{"compound": "C5H13KN2O9P2", "space_group": "#2", "method": "r2SCAN+rVV10", "effective hole mass for density of states calculations [m_e]": 8.6, "300 K effective density of valence-band states NV [cm^-3]": 6.3e+20, "energy spacing of the two uppermost valence bands [eV]": 0.06}
{"compound": "Fr2NaGa3F12", "space_group": "#166", "method": "r²SCAN", "Ga 4s PDOS per atom integrated over occupied states": 0.4, "mean energy of the filled gallium 4s states measured from the valence band edge [eV]": -5.03, "Ga 4p PDOS per atom integrated over occupied states": 0.6, "mean energy of the filled gallium 4p states measured from the valence band edge [eV]": -3.02, "F 2p PDOS per atom integrated over occupied states": 5.7, "mean energy of the filled fluorine 2p states measured from the valence band edge [eV]": -1.35}
{"compound": "TiMnRu2", "space_group": "#225", "method": "r²SCAN", "largest local spin moment inside an integration sphere [Bohr magnetons]": 3.56}
{"compound": "K2Sm2IrO7", "space_group": "#167", "method": "r²SCAN", "magnitude of the Ir spin magnetic moment with spin-orbit coupling, excluding 4f moments [Bohr magnetons]": 1.11}
{"compound": "La4AuGaN", "space_group": "#63", "method": "r²SCAN", "interband ε2 at 0.5 eV": 32, "interband ε2 at 0.75 eV": 28, "interband ε2 at 1 eV": 25, "interband ε2 at 1.25 eV": 28, "interband ε2 at 1.5 eV": 23, "interband ε2 at 2 eV": 16}
{"compound": "La2PtP", "space_group": "#166", "method": "r2SCAN+rVV10", "interband ε2 at 3 eV": 22, "interband ε2 at 5 eV": 6.2}
{"compound": "MgPt", "space_group": "#123", "method": "r²SCAN", "ε′(633 nm)": -14, "ε″(633 nm)": 16}
{"compound": "KTl2Sc3F12", "space_group": "#166", "method": "r²SCAN", "conduction-band effective mass parallel to the ab plane [m_e]": 8.2}
{"compound": "Y2Rh3Ge", "space_group": "#194", "method": "r²SCAN", "spectral position of the reflectivity minimum [nm]": 660, "reflectivity at the bottom of the spectral dip [%]": 53}
{"compound": "Pa2SeBr8", "space_group": "#12", "method": "r2SCAN+rVV10", "E_above_hull [meV per atom]": 63, "cohesive energy per atom [eV per atom]": 4.06, "ρ_calc [g/cc]": 4.47, "formation energy E_f calculated with spin–orbit coupling (SOC) [eV per atom]": -1.504}
{"compound": "CaSnGeO5", "space_group": "#15", "method": "r2SCAN shifted to the HSE06 gap", "n(589 nm) at 13° from the a axis": 1.81, "principal index of refraction at λ = 589 nm with vibration direction 10° from c": 1.83, "RI at 589 nm (along b)": 1.85}
{"compound": "LaSn2Sb2", "space_group": "#63", "method": "r2SCAN+rVV10", "L* value": 83, "a* value": -1, "colour coordinate b*": 0.00, "metric chroma C*ab": 1}
{"compound": "MnNi3Ge2", "space_group": "#194", "method": "r²SCAN", "L* value": 77, "a* value": 2, "colour coordinate b*": 7, "metric chroma C*ab": 8}
{"compound": "Sm2Pt6P3", "space_group": "#141", "method": "r²SCAN", "formation energy from the elements [eV per atom]": -1.1}
{"compound": "RbHPO3F", "space_group": "P21/c", "method": "r2SCAN+SOC", "SOC-induced valence-band spin splitting [meV]": 0.00, "spin-splitting parameter α of the valence band [eV Å]": 0.00, "conduction-electron spin splitting [meV]": 0.00, "linear spin-splitting coefficient of the conduction band [eV Å]": 0.00}
{"compound": "Ce3NiGe2", "space_group": "#62", "method": "r²SCAN", "cerium 5d density of states at the Fermi energy per eV per cerium atom": 0.39, "cerium 4f density of states at the Fermi energy per eV per cerium atom": 1.02, "nickel 3d density of states at the Fermi energy per eV per nickel atom": 0.27, "germanium 4s density of states at the Fermi energy per eV per germanium atom": 0.006, "germanium 4p density of states at the Fermi energy per eV per germanium atom": 0.14}